Simulation summary

Within DFT (r2SCAN), rutile IrO2 is found to have a net spin moment of 0.00 μB/atom.
Within DFT (r2SCAN), Y3NS2 [P-3m1] is found to have a ρλ product along the least favorable axis of 17.8 ×10⁻¹⁶ Ω m².
Within DFT (r2SCAN), AlHfIrPd [#216] is found to have a per-atom electron population of the occupied Al(3p) states of 2.3 and a band center ε_3p − EF of occupied Al states of -4.04 eV.
As4BaPd6 [#187] was studied in DFT (r2SCAN), where its colour parameter L* equals 73, its CIELAB a* equals 6, its colour coordinate b* equals 4 and its chroma in the CIE L*a*b* colour space equals 7.
Cl6CsPuSr [#163] was studied in r2SCAN+U, where its net spin moment equals 0.56 μB/atom.
Within r2SCAN+rVV10, K3Na2GaBr6 [C2/m] is found to have a density of states effective mass for electrons of 1.2 mₑ, a CB effective density of states at 300 K of 3.1e+19 per cm³, an energy separation to the next conduction band of 0.55 eV, a hole mass of 5.7 mₑ, a density of states effective mass of holes of 13 mₑ and an effective density of states in the valence band at 300 K of 1.2e+21 per cm³.
C18H14FNO2 [#2] was studied in hybrid DFT (HSE06), where its calculated E_gap equals 3.55 eV.
CsLuFeO3 [Cmcm] was studied in r2SCAN+U, where its abs(CQ) for Lu equals 1646 MHz, its highest zero-field quadrupole resonance frequency of the Lu nuclei equals 341 MHz, its Vzz at the Fe nucleus equals 25.5 ×10²¹ V/m² and its quadrupole asymmetry parameter for iron equals 0.33.
Within r2SCAN+rVV10, AlSc3Te6 [#36] is found to have a volume of 28.9 Å3/atom.
Within DFT (r2SCAN), Pd4Pt [#87] is found to have a N(EF) with SOC of 1.59 per eV per atom.
Within DFT (r2SCAN), FeRu2Zr3 [#123] is found to have a ρλ product along the least favorable axis of 35.7 ×10⁻¹⁶ Ω m².
Co3NiN [Pm-3m] was studied in DFT (r2SCAN), where its colour parameter L* equals 76, its CIELAB a* equals 0.00, its colour coordinate b* equals 2 and its chroma in the CIE L*a*b* colour space equals 2.